First-principles data

Crystal	Symmetry	Functional	Remark	Energy of mixing from SrWO4 and SrMoO4 in the I41/a structure [meV/atom]
WMoSr2O8	I-4, #82	r²SCANh	doubtful: it includes the strain energy of another functional's geometry	0.150